{"formula": "Ba2LaRuO6", "sg": "R-3, rhombohedral", "case": "+2% [0001] uniaxial strain", "xc": "TASK", "remark": "not the ground state", "net spin moment [μ_B/atom]": 0.30}
{"formula": "Ta2ZrTiN4", "sg": "P3m1, trigonal", "xc": "r²SCAN", "phonon-limited in-plane resistivity ρab at room temperature [uOhm cm]": 79.40, "300 K lattice-scattering resistivity along c [uOhm cm]": 56.58, "electron-phonon coupling parameter": 0.767, "electron mean free path (EMFP) at room temperature [nm]": 3.216}
{"formula": "ScY2N3", "sg": "Immm, orthorhombic", "xc": "PET-OMat-S (machine-learned potential)", "min. optical phonon freq. at Γ (imag. as negative) [cm⁻¹]": -66.68}
{"formula": "MgCdSe2", "sg": "R3m, rhombohedral", "xc": "GGA-PBEsol", "remark": "without LO-TO splitting", "highest optical phonon frequency at Γ [cm⁻¹]": 304}
{"formula": "RuIr", "sg": "Pmma, orthorhombic", "xc": "r²SCAN", "ρ(300 K) [uOhm cm]": 8.1}
{"formula": "LiCNS", "sg": "R3m", "xc": "RPA@r²SCAN", "enthalpy of formation [eV atom⁻¹]": -0.45}
{"formula": "InMg", "sg": "P4/mmm", "xc": "r²SCAN", "ρ(300 K) [uOhm cm]": 5.6}
{"formula": "GdSnO", "sg": "P4/nmm, tetragonal", "xc": "GGA-PBEsol", "density of states within about 0.2 eV of the Fermi energy [states/eV per atom]": 0.220, "spin polarisation of the electronic states near the Fermi level [%]": 1.94, "Voigt–Reuss–Hill shear modulus [GPa]": 31.65, "Hill Young's modulus EH [GPa]": 83.12, "elastic stiffness coefficient c11 [GPa]": 114.5, "elastic stiffness coefficient c12 [GPa]": 65.09}
{"formula": "Sr2Sb2O2S3", "sg": "C2/m, monoclinic", "xc": "GGA-PBEsol", "bulk modulus B0 [GPa]": 49}
{"formula": "CuAu", "sg": "P-3m1, trigonal", "xc": "GGA-PBEsol", "in-plane ρλ product [10⁻¹⁶ Ω m²]": 7.291, "ρλ figure of merit for c-axis transport [10⁻¹⁶ Ω m²]": 10.39}
{"formula": "Mg3STe2", "sg": "Imm2, orthorhombic", "xc": "PET-MAD-S 1.6 (machine-learned potential)", "enthalpy of formation [eV atom⁻¹]": -1.25}
{"formula": "Li2RhGa", "sg": "F-43m", "xc": "DFT-LDA", "calculated band gap Eg [eV]": 0.00}
{"formula": "Mg2Co3In", "sg": "Cmmm, orthorhombic", "case": "in the unit cell of Mg2Rh3In", "xc": "HSE", "calculated band gap Eg [eV]": 0.00}
{"formula": "KNa2H2F", "sg": "Amm2, orthorhombic", "xc": "PET-MAD-S 1.6 (machine-learned potential)", "enthalpy of formation [eV atom⁻¹]": -1.13}
{"formula": "Ga4NP2Sb", "sg": "P3m1, trigonal", "xc": "r²SCAN+SOC", "atomic volume [Å3/atom]": 19.9}
{"formula": "Cu3Sc3SiSe8", "sg": "P-4", "case": "-3.6% biaxial strain in the (001) plane, other dimensions held", "xc": "HSE", "calculated Eg^dir [eV]": 2.604, "energy difference ΔE with respect to the unstrained lattice [meV/atom]": 20.01, "average in-plane stress (tensile positive) [GPa]": -3.828}